compound & system & functional & remark & result \\
\hline
2×1-reconstructed Ge(001) with a single atomic layer of Si at the surface, otherwise H-saturated & reaction Cl* + H* → HCl(g) (recombinative desorption) at neighbouring atoms of two dimers in one row (Si-Cl and Si-H), 2.56 nm² surface cell & rev-vdW-DF2//r2SCAN+rVV10 & not checked against measurements; a state with two lone dangling bonds may have a lower, spin-polarized form & E_rxn to fully separated products 3.04 eV; energy of reaction to the adsorbed products (desorption not included) 2.63 eV; energy cost of desorbing the gaseous product from the surface 0.41 eV \\
decomposition of *CNH to *NH and *C over IrSi(011) with Si termination (axis convention b < a < c) & - & optB88-vdW//rev-vdW-DF2 & not checked against measurements & reaction energy with each species adsorbed separately 1.86 eV \\
surface reaction CH3C(C)CHC(C)CH3* + O* ⟶ CH3C(C)CHC(C)CH2* + OH* on the Ru(0001) slab & - & r2SCAN+rVV10//rev-vdW-DF2 & not checked against measurements & reaction energy with each species adsorbed separately 0.80 eV \\
Cu2O(100) with 5.6 bridging OH per nm² (a model of copper's native oxide) & reaction Ru(tmm)(CO)3 → Ru(tmm)(CO)2* + CO (Ru(tmm)(CO)3 = tricarbonyl(trimethylenemethane)ruthenium) at a full inhibitor layer of aniline (bound by aniline + OH* → C6H6N* + H2O; 4.2 per nm²), less one molecule per cell,, 1.43 nm² cell & rev-vdW-DF2//r2SCAN+rVV10 & not checked against measurements & reaction energy with the products still adsorbed, referenced to the separated reactants 1.40 eV; overall reaction energy, separated reactants to separated products 1.67 eV \\
the reaction Ti(cyclo[CCHCHCHCHCH])* → Ti* + cyclo[CCHCHCHCHCH]* on N/Ti-terminated TiN(100) & - & optB88-vdW//rev-vdW-DF2 & this method puts whole depositions too far uphill & reaction energy with each species adsorbed separately 1.65 eV \\
dissociation of adsorbed PFO into adsorbed PF and O on Mo(110) & - & rev-vdW-DF2 & not checked against measurements & reaction energy with each species adsorbed separately -1.46 eV \\
dissociation of adsorbed NH3 into adsorbed NH2 and H on Cu(111) & - & optB88-vdW//rev-vdW-DF2 & not checked against measurements & reaction energy with each species adsorbed separately 0.57 eV \\
dissociation of adsorbed Al(CH3)Cl into adsorbed Al(CH3) and Cl on Rh(111) & - & rev-vdW-DF2 & this method puts whole depositions too far uphill & reaction energy with each species adsorbed separately -0.20 eV \\
hydroxylated monoclinic ZrO2(-111) facet bearing 4.5 bridging OH groups per square nanometer & reaction [C2H3O2]* + MoCl5 → Cl* + [C2H3O2]MoCl4* at a full inhibitor layer of acetic acid (bound by AcOH + OH* → C2H3O2* + H2O; 4.5 per nm²), 1.33 nm² supercell & HSE06-D3(BJ)//r2SCAN+rVV10 & not checked against measurements; in the adsorbed product the ligand only bridges to the surface; other bonds change too & reaction energy with the products still adsorbed, referenced to the separated reactants -1.13 eV \\
the reaction Al(CH3)2Cl2* → Al(CH3)Cl2* + CH3* on Al-terminated Al3Ta(110) & - & r2SCAN+rVV10//rev-vdW-DF2 & this method puts whole depositions too far uphill & reaction energy with each species adsorbed separately -0.49 eV \\
β-Si3N4(0001) with mixed OH/NH termination (6.0 and 6.0 groups per nm², respectively) & reaction OH* + aniline → NHPh* + H2O, 1.50 nm² supercell & ωB97M-V//r2SCAN+rVV10 with a CCSD(T) cluster correction & not checked against measurements; the slab has a lower form & reaction energy with the products still adsorbed, referenced to the separated reactants 0.17 eV; overall reaction energy, separated reactants to separated products 0.64 eV; reaction energy for desorption of the gaseous product 0.47 eV \\
reaction Rh(acac)(CO)2* → Rh(acac)(CO)* + CO* on Al/Rh-terminated RhAl(110) & acac: acetylacetonate & r2SCAN+rVV10//rev-vdW-DF2 & this method puts whole depositions too far uphill & reaction energy with each species adsorbed separately -0.69 eV \\
bare (100)-oriented MgO substrate & etch step HF(g) → F (on 1 Mg) + H (on 1 O) (HF splitting its H-F bond, starting over Mg and O), 1.41 nm² surface cell & HSE06-D3(BJ)//r2SCAN+rVV10 & not checked against measurements & product energy relative to the separated reactants -1.11 eV \\
MoNF* → MoF* + N* on the Mo/N-terminated β-Mo2N(001) surface & - & optB88-vdW//rev-vdW-DF2 & this method puts whole depositions too far uphill & reaction energy with each species adsorbed separately 0.27 eV \\
the reaction SiBr* → Br* + Si* on Si-terminated TiSi(210) (axes b < c < a) & - & optB88-vdW//rev-vdW-DF2 & not checked against measurements & reaction energy with each species adsorbed separately -0.24 eV \\
Al(C2H5)F2(ads) → Al(C2H5)F(ads) + F(ads) on CoAl(110) with mixed Al/Co termination & - & rev-vdW-DF2 & this method puts whole depositions too far uphill & reaction energy with each species adsorbed separately 0.54 eV \\